First-principles data

* Al8CoTi3 (space group P2/m), neutral vacancy on the Ti sublattice (V_Ti) (next to 12 Al), 24-atom supercell: HSE06 near-Fermi-level density of states (DOS, window half-width ≈ 0.4 eV) 0.390 states/eV per atom